With PBEsol on HSE06 geometries, we obtain for interstitial Cu (Cuᵢ) in alpha-alumina in R3̄c (charge state 0, total spin 1/2, approximate point group C1) (remark: this charge is never the stable one) a net spin on all the Al atoms of 0.28 electrons, a net spin on all the Cu atoms of 0.20 electrons and a net spin on all the O atoms of 0.52 electrons.